First-principles data

γ-TiAl (space group P4/mmm), -1% uniaxial strain along [001] by BEEF-vdW (remark: without LO-TO splitting) => top zone-centre optical mode 317 cm^-1
Ru$_{2}$PtAl$_{3}$ (space group Cmmm, orthorhombic), pressurized to 1.5 GPa by HSE06 (remark: without LO-TO splitting) => top zone-centre optical mode 359 cm^-1
CuTi$_{2}$As$_{3}$ (space group P$\bar{4}$m2, tetragonal) by r²SCAN (remark: without LO-TO splitting) => top zone-centre optical mode 288 cm^-1
HfZrO$_{4}$ (space group Pmn2$_{1}$, orthorhombic), +3% [100] uniaxial strain, lateral dimensions fixed by r²SCAN (remark: without LO-TO splitting) => top zone-centre optical mode 684 cm^-1
HfAsN (space group P4/nmm, tetragonal) by HSE06 (remark: without LO-TO splitting) => top zone-centre optical mode 697 cm^-1
In$_{3}$GaSe$_{3}$S (space group R3m, rhombohedral), pressurized to 2 GPa by rVV10 (remark: without LO-TO splitting) => top zone-centre optical mode 267 cm^-1
LaCu$_{2}$Ga$_{3}$ (space group P6/mmm, hexagonal) by GGA-PBEsol (remark: without LO-TO splitting) => top zone-centre optical mode 250 cm^-1
LiCdGaTe3 (space group Cm) by r²SCAN (remark: without LO-TO splitting) => top zone-centre optical mode 348 cm^-1